r2SCAN+rVV10 predicts that a rearranged form of bare monoclinic HfO2(001), after adsorbing 5.7 HBr per nm² (1.05 nm² cell) (remark: a rebuilt layer, which a real surface needn't reach) has a vacuum level shift relative to the unmodified surface, referenced to the electrostatic potential deep in the slab of 0.06 eV.

rev-vdW-DF2//r2SCAN+rVV10 predicts that Si(100)-(2×1), with one OH and one H on each dimer, and every OH on the same side of the row, after replacing 1.7 OH per nm² by Cl (1.18 nm² cell) (remark: r2SCAN+rVV10 missed its lab check on level shifts) has a vacuum level shift relative to the unmodified surface, referenced to the electrostatic potential deep in the slab of 0.60 eV.

r2SCAN+rVV10 gives fully dehydroxylated, siloxane-bridged α-quartz SiO2(0001) following uptake of 1.4 HCl/nm² on the clean surface (1.44 nm² supercell) (remark: a rebuilt layer, which a real surface needn't reach) a vacuum level shift relative to the unmodified surface, referenced to the electrostatic potential deep in the slab of -0.22 eV.